Computed values

DFT-r2SCAN predicts that Rb3MgHg2F9 (P-3m1) has a mn* parallel to the (001) plane of 0.47 m0 and an electron effective mass along c of 0.59 m0.

r²SCAN+rVV10 gives K2ErYTe4 (P2/m) an electron effective mass along b of 0.44 m0, an electron effective mass along a direction 4° from [100] of 0.45 m0 and an electron m* at 4° relative to the a–b plane normal of 0.77 m0.

DFT-r2SCAN gives GdYO2Te (I4mm) a mn* parallel to the (001) plane of 1.2 m0.

r²SCAN+rVV10 gives AgCrO4 (P2_1/c) an effective mass of electrons at an angle of 8° to the crystallographic c axis of 0.84 m0, an electron effective mass along b of 3.1 m0 and an electron mass in a direction 8° away from the perpendicular to the b–c plane of 12 m0.

r²SCAN+rVV10 gives CsYMgCl6 (P312) a mn* parallel to the (001) plane of 2.9 m0 and an electron effective mass along c of 17 m0.

r²SCAN+rVV10 predicts that P2Se (C2/m) has an electron effective mass along b of 0.41 m0, an electron m* at 19° relative to the a–b plane normal of 0.66 m0 and an electron effective mass along a direction 19° from [100] of 3.8 m0.

DFT-r2SCAN gives SrCa2BN3 (P4/mmm) a mn* parallel to the (001) plane of 0.48 m0 and an electron effective mass along c of 0.31 m0.

DFT-r2SCAN gives Cs2HoTmO4 (P-3m1) a mn* parallel to the (001) plane of 0.39 m0 and an electron effective mass along c of 0.80 m0.